LiMgBO$_{3}$ (lithium magnesium borate) in P$\bar{1}$, No. 2 by HSE06 => calculated smallest valence-to-conduction band separation at the same k-point 6.92 eV